1. TiN(111) capped by 1 ML O in the next-layer N positions, with one in three O bearing H, bis(tert-butylimido)bis(dimethylamido)molybdenum adsorbed, slab cell with a surface area of 1.62 nm²: RPBE//r2SCAN+rVV10 (remark: not checked against measurements) adsorption energy for molecular (undissociated) adsorption, negative if favorable 0.62 eV
2. clean (110) surface of tungsten, (cyclopentadienyl)tris(dimethylamido)hafnium adsorbed on a full inhibitor layer of (dimethylamino)dimethyl(octyl)silane (bound by SiMe2(nOct)(NMe2) → SiC11H26N* + CH3*; 1.3 per nm²), less one molecule per cell,, slab cell with a surface area of 1.48 nm²: rev-vdW-DF2//r2SCAN+rVV10 (remark: not checked against measurements; the inhibitors move aside, over an unknown barrier) adsorption energy for molecular (undissociated) adsorption, negative if favorable -1.80 eV
3. clean (0001) surface of ruthenium, bis(cyclopentadienyl)cobalt adsorbed on a full inhibitor layer of aniline (bound by aniline → C6H6N* + ½ H2; 1.9 per nm²), less one molecule per cell,, slab cell with a surface area of 1.57 nm²: rev-vdW-DF2//r2SCAN+rVV10 (remark: not checked against measurements) adsorption energy for molecular (undissociated) adsorption, negative if favorable -1.31 eV
4. a-HfO₂ with an OH site density of 6.7 sites/nm², H2O adsorbed on a full inhibitor layer of HCOOH (bound by HCOOH + OH* → CHO2* + H2O; 6.7 per nm²), slab cell with a surface area of 1.19 nm²: rev-vdW-DF2//r2SCAN+rVV10 (remark: r2SCAN+rVV10 missed its lab check on layers' densities and losses; one patch of a glass that a learned potential made) adsorption energy for molecular (undissociated) adsorption, negative if favorable -0.62 eV
5. SiO₂ (amorphous, 4.1 surface F per nm²), bis(cyclopentadienyl)ruthenium adsorbed, slab cell with a surface area of 1.45 nm²: r2SCAN+rVV10 (remark: not checked against measurements; one patch of a glass that a learned potential made; the slab has a lower form) adsorption energy for molecular (undissociated) adsorption, negative if favorable -0.62 eV
6. bare Cu(111), (cyclopentadienyl)tris(dimethylamido)hafnium adsorbed on a full inhibitor layer of butanoic acid (bound by nPrCOOH → C4H7O2* + ½ H2; 6.1 per nm²), less one molecule per cell,, 1.48 nm² cell: rev-vdW-DF2//r2SCAN+rVV10 (remark: not checked against measurements) adsorption energy for molecular (undissociated) adsorption, negative if favorable -0.52 eV